We ran DFT-PBEsol on monoclinic AlBNAs (Cm) (with -1.5% equibiaxial strain parallel to (10-10) in the ordered crystal's frame) and found that its a is 5.662 Å, its b-axis length is 3.200 Å and its lattice constant c is 5.674 Å.
We ran DFT-PBEsol on β-ZrSi (Cmcm) (remark: doubtful) and found that its average Fermi velocity is 4.874 10⁵ m/s.
When a neutral C vacancy (site 4 of 5) in monoclinic Ta2Nb2TiC5 (Cm) (supercell size: 30 atoms) is calculated with DFT-PBE, the density of states N(E) averaged over approximately E_F ± 0.4 eV is 0.327 states/eV per atom.
We ran DFT-PBEsol on the (010) orthorhombic CdAs surface (Pbca) (3.9 Å slab) and found that its ⟨d_NN⟩ is 2.563 Å, its z_max − z_min of the slab's atomic positions is 2.029 Å and its shortest interatomic distance is 2.539 Å.
We ran DFT-PBEsol on the (010) surface of InGaAlAs3 (Imm2) (10.3 Å film) and found that its calculated direct gap E_g,dir is 1.020 eV.
We ran r²SCAN+D3(BJ) on SnGeSeS3 (Pm) (remark: doubtful: it includes the strain energy of another functional's geometry) and found that its formation energy is -0.40 eV atom⁻¹.
When neutral interstitial Ga in hexagonal Hf5Ga3 (P6_3/mcm) (supercell size: 32 atoms) is calculated with MS2 (remark: doubtful: the average over energy may be far from the value at the Fermi level itself, and can even change the other way), the density of states N(E) averaged over approximately E_F ± 0.4 eV is 0.751 states/eV per atom.
When the (0001) hcp Zn surface (12.3 Å slab) is calculated with PBE+D3(BJ), the electron work function is 4.02 eV. In experiments on the (0001) surface of Zn (P63/mmc), the work function is 4.26 eV ((0001) face, photoelectric).
We ran DFT (r2SCAN) on the (010) monoclinic ordered Sc0.75Al0.25N surface (C2/m) (7.7 Å slab) and found that its ⟨d_NN⟩ is 2.040 Å, its z_max − z_min of the slab's atomic positions is 6.161 Å and its shortest interatomic distance is 1.874 Å.
When monoclinic La2YScO6 (Cm) is calculated with DFT (LDA), the average volume per atom is 13.6 Å³/atom.
We ran DFT-PBE on Si at the Al position (next to 9 Al and 3 Mo) in rhombohedral NbMoAl10 (R-3) (substituted fraction x = 1/40) and found that its a is 4.991 Å, its lattice constant c is 26.47 Å, its average bond length at the dopant site (12 nearest neighbors) is 2.807 Å and its volume change per atom is -0.428 %.
When the (010) monoclinic GeSiN2O surface (Cm) (7.5 Å slab) is calculated with hybrid DFT (HSE06), the ionization energy is 7.38 eV.